DFT results

r2SCAN meta-GGA gives hexagonal Mo$_2$Fe$_3$As [P6$_3$/mmc] a net magnetization of 0.00 Bohr magnetons per atom.
GGA-PBE predicts that orthorhombic CaBeF$_4$ [Fmm2] has a net magnetization of 0.00 Bohr magnetons per atom.
r²SCAN+rVV10 gives 3R-CaSi2 [R-3m] a net magnetization of 0.00 Bohr magnetons per atom.
r2SCAN meta-GGA gives orthorhombic Y$_3$Ir$_8$B$_6$ [Fmmm] a net magnetization of 0.00 Bohr magnetons per atom.